| crystal | space group | case | method | remark | result |
|---|---|---|---|---|---|
| LaPdP | #194 | Zn-for-Pd substitution, 1 in 8 | DFT (r2SCAN) | doubtful | average DOS within approximately ±0.4 eV of the Fermi level 0.469 states/eV per atom |
| Pt<sub>5</sub>NiGeSi<sub>2</sub> | #119 | (100)-oriented surface, 7.8 Å film | PET-OMat-S (machine-learned potential) | - | surface formation energy 1.24 J/m2 |
| InAuZrTe<sub>3</sub> | #63 | (010)-oriented surface, 22.4 Å film | DFT (r2SCAN) | - | surface formation energy 0.10 J/m2 |
| orthorhombic Rb$_{2}$KCs$_{3}$S$_{6}$ | Imm2 | - | DFT (r2SCAN) | - | compression modulus 14 GPa |
| RuIr | P-3m1 | (10-10) surface, 4.7 Å film | DFT (r2SCAN) | - | surface formation energy 2.76 J/m2 |
| RuIr<sub>2</sub>Co | #123 | - | DFT (LDA) | - | average DOS within approximately ±0.2 eV of the Fermi level 1.223 states/eV per atom; average v<sub>F</sub> 4.206 10⁵ m/s; spin polarization P close to the Fermi level 0.62 %; maximum spin magnetic moment on a single atom 0.858 Bohr magnetons |
| nickel sulfate | #63 | neutral interstitial S, 48-atom cell | PBEsol+U | not the ground state | total spin moment per cell 16 Bohr magnetons; maximum spin magnetic moment on a single atom 1.809 Bohr magnetons |
| Tl<sub>2</sub>MnBr<sub>6</sub> | #225 | - | evGW@r²SCAN | - | calculated bandgap energy 2.28 eV |
| InSb-IV | Cmcm | (110) surface, 4.3 Å film | DFT (LDA) | doubtful: the cells may differ in a second way, such as a distortion that only some of them made, so their differences needn't come from the stated change | average DOS within approximately ±0.2 eV of the Fermi level 0.551 states/eV per atom |
| Mn<sub>3</sub>CoSe<sub>4</sub> | #215 | - | hybrid DFT (HSE06) | not the ground state; doubtful: it includes the strain energy of another functional's geometry | enthalpy of formation -0.81 eV atom⁻¹ |
| Ca3Ni4Si4 | I-43m | - | DFT-PBEsol | - | average DOS within approximately ±0.4 eV of the Fermi level 0.530 states/eV per atom |
| TiNbZnSn | #47 | neutral Nb vacancy, 32-atom cell, from the pure elements | DFT (r2SCAN) | - | defect formation energy 0.85 eV |
| D019 WIr<sub>3</sub> | - | neutral Ir vacancy, 24-atom cell, Ir-rich | DFT-PBEsol | - | defect formation energy 2.75 eV |
| La2TaN3O | Immm | neutral Ta vacancy, 35-atom cell, from the pure elements | DFT-PBEsol | doubtful: the cell isn't fully relaxed | defect formation energy 10.95 eV |
| Ta<sub>4</sub>Pd | #69 | (010)-oriented surface, 9.0 Å film | r²SCAN+rVV10 | - | average DOS within approximately ±0.2 eV of the Fermi level 0.955 states/eV per atom |
| ordered Ta<sub>0.25</sub>Nb<sub>0.75</sub>Zn<sub>3</sub> | #187 | - | hybrid DFT (HSE06) | - | calculated bandgap energy 0.00 eV |
| TiCo2NiSi2 | P21/m | (010) surface, 5.4 Å film | DFT-PBEsol | - | average DOS within approximately ±0.2 eV of the Fermi level 0.942 states/eV per atom |
| Pb4SnS5 | I4/m | - | PET-OMat-S (machine-learned potential) | - | G<sub>H</sub> 26.42 GPa; VRH-averaged elastic modulus E 67.81 GPa; single-crystal elastic constant C11 110.9 GPa; single-crystal elastic constant C12 29.67 GPa; single-crystal elastic constant C13 15.67 GPa; single-crystal elastic constant C33 125.0 GPa |
| U<sub>2</sub>Ir<sub>2</sub>Sn | #127 | (100)-oriented surface, 11.4 Å film | rVV10 | - | vacuum work function 3.51 eV |
| TiNb<sub>3</sub> | #225 | neutral Ti antisite on the Nb site (next to 8 Nb), 32-atom cell | r²SCAN+SOC | - | average DOS within approximately ±0.4 eV of the Fermi level 1.600 states/eV per atom |
| Li<sub>2</sub>In<sub>2</sub>SiS<sub>6</sub> | #9 | neutral In antisite on the Li site (site 2 of 2), 44-atom cell, from the pure elements | MS-PBEl | doubtful: it includes the strain energy of another functional's geometry | defect formation energy 2.92 eV |
| ordered Ta<sub>1.5</sub>Nb<sub>0.5</sub>VC<sub>3</sub> | #156 | neutral C vacancy (site 4 of 6), 48-atom cell, from the pure elements | PET-OMAD-S (machine-learned potential) | - | defect formation energy -0.10 eV |
| ScHf<sub>2</sub>Zn<sub>9</sub> | #12 | (100)-oriented surface, 12.5 Å film | DFT (r2SCAN) | - | vacuum work function 4.09 eV |
| Ti2Ni3Cu3 | R32 | - | SOGGA | doubtful: it includes the strain energy of another functional's geometry | enthalpy of formation -0.27 eV atom⁻¹ |
| PtNiCu<sub>2</sub> | #139 | neutral Cu vacancy, 32-atom cell | HISS | doubtful: the cells may be in different spin or electronic states, so their differences needn't come from the stated change | average DOS within approximately ±0.4 eV of the Fermi level 0.246 states/eV per atom |
| Hf<sub>2</sub>IrSi<sub>2</sub> | #127 | (100)-oriented surface, 6.2 Å film | hybrid DFT (HSE06) | - | calculated bandgap energy 0.00 eV |
| Pt<sub>2</sub>Pd<sub>3</sub>Zn<sub>2</sub> | #12 | - | MACE-MPA-0 (machine-learned potential) | - | lowest q = 0 optical phonon frequency ν<sub>opt</sub> (minus sign if imaginary) 75.74 cm^-1 |
| Sc<sub>6</sub>ZnSb<sub>2</sub> | #189 | neutral Sb vacancy, 27-atom cell, from the pure elements | PET-OMAD-S (machine-learned potential) | - | defect formation energy 3.82 eV |
| ordered Ge<sub>1.5</sub>Si<sub>3.5</sub>C | #8 | N-for-C substitution (next to 2 Ge and 2 Si), 1 in 6 | DFT (r2SCAN) | - | average DOS within approximately ±0.4 eV of the Fermi level 0.090 states/eV per atom |
| RhPCl<sub>2</sub> | - | Te-for-P substitution in a sheet, 1 in 9 | MS1 | doubtful: it includes the strain energy of another functional's geometry | ΔE<sub>sub</sub> 1.47 eV |
| ordered Cs<sub>1.5</sub>Rb<sub>0.5</sub>AgBi | #6 | - | AM05 | - | calculated largest energy gap near the Fermi level 0.766 eV; calculated gap between the highest occupied and lowest unoccupied levels 0.766 eV |
| CoAsO<sub>4</sub> | #74 | Mo-for-As substitution, 1 in 4 | r²SCAN+rVV10 | - | total spin moment per cell 1 Bohr magnetons; maximum spin magnetic moment on a single atom 0.586 Bohr magnetons |